the reaction CoO(Cp)* → CoO* + (Cp)* on Co(0001)
functional: harmonic transition-state theory on rev-vdW-DF2
remark: this method missed its lab check on barriers; the saddle has no imaginary mode on a rigid slab; the barrier may be far too high, as the path may not begin at the reactant's lowest pose
log10(k$_{f}$/s⁻¹) at 200 °C: 5.6
log10(k$_{f}$/s⁻¹) at 300 °C: 6.9
log10(k$_{f}$/s⁻¹) at 400 °C: 7.8
log₁₀(k_−1/s⁻¹), reverse step, per site with θ = 1 for each reacting adsorbate, T = 300 °C: 9.5

reaction Al(N(CH3)2)(CH3)2* → Al(N(CH3)2)(CH3)* + CH3* on Mo(110)
functional: optB88-vdW//rev-vdW-DF2
remark: this method puts whole depositions too far uphill
energy of reaction with all species adsorbed separately: -0.42 eV